First-principles data

Ce1 Cs1 Li1 Te3 [P21/m, no. 11] by r2SCAN shifted to the HSE06 gap with spin–orbit coupling -> refractive index n for 589 nm light polarised nearly normal to the b–c plane 2.70, refractive index (589 nm, 8° from c) 2.87, n_b(589 nm) 3.06
F6 Na1 Pu2 [I4/mmm, no. 139] by DFT (r2SCAN) -> cell volume per atom 15.3 Å³ per atom
BiSb5 [Cc] by r2SCAN+rVV10 -> resistivity × MFP, worst axis 175 ×10⁻¹⁶ Ω m²
Co1 In4 Sr1 [Pmma, no. 51] by DFT (r2SCAN) -> formation enthalpy -0.26 eV atom⁻¹
Ir2 Mn1 Y2 [Immm, no. 71], 193Ir Mössbauer spectroscopy by DFT (r2SCAN) -> isomeric shift of iridium referred to Ir metal 1.81 mm/s
MnFe3 [P63/mmc] by DFT (r2SCAN) -> formation enthalpy 0.13 eV atom⁻¹
Bi1 O1 S2 Y1 [P4/nmm, no. 129] by r2SCAN+rVV10 -> 11 component of the elastic stiffness tensor in Voigt notation 162 GPa, 12 component of the elastic stiffness tensor in Voigt notation 63.9 GPa, 13 component of the elastic stiffness tensor in Voigt notation 35.9 GPa, 33 component of the elastic stiffness tensor in Voigt notation 93.5 GPa, 44 component of the elastic stiffness tensor in Voigt notation 13.2 GPa, 66 component of the elastic stiffness tensor in Voigt notation 81.3 GPa
Ge1 P1 Ru2 [P21/c, no. 14] by DFT (r2SCAN) -> intraband plasma frequency 1.57 eV, Fermi-surface rms average of v_F 2.24 ×10⁵ m/s, figure of merit ρ_0λ 48.1 ×10⁻¹⁶ Ω m², ħω_p,min 1.44 eV, highest plasma frequency ω_p in any direction 1.75 eV, resistivity scaling figure of merit ρλ for the best axis 40.3 ×10⁻¹⁶ Ω m²
H3 O6 Rb1 Se2 [P212121, no. 19] by DFT (r2SCAN) -> bulk elastic modulus 19 GPa
Sr6AsP2 [Pnnm] by r2SCAN+rVV10 -> formation enthalpy -1.03 eV atom⁻¹
Na4P4O8N4H4·2H2O [C2/c, no. 15] by DFT (r2SCAN) -> m_e* (19° from [001]) 0.54 mₑ, effective mass of electrons in the plane perpendicular to that direction 0.53 mₑ
quadruple perovskite YCu3Mn4O12 by hybrid DFT (HSE06) -> maximum absolute local magnetic moment on Mn (atomic-sphere integration) 2.90 μB, maximum absolute local magnetic moment on Cu (atomic-sphere integration) 0.72 μB